DFT results

At the rMGGAC level, Sr₃Fe₃Si₂SbO₁₄ (P321) (parallel spin configuration) shows a magnetic moment of 0.65 μB/atom.